Calculated properties

Compound	Theory	Log10 of the forward rate constant in s⁻¹ (200 °C)	Log10 of the forward rate constant in s⁻¹ (300 °C)	Log10 of the forward rate constant in s⁻¹ (400 °C)	Log10 of the backward rate constant in s⁻¹ (300 °C, per site at unit coverages)	Log10 of the reaction probability per collision from the gas (300 °C)
*CH₂CHCHCH₂ → *CH₂CHCHCH + *H over Ru(0001)	harmonic transition-state theory on RPBE//rev-vdW-DF2	10.0	10.6	10.9	7.3	0.0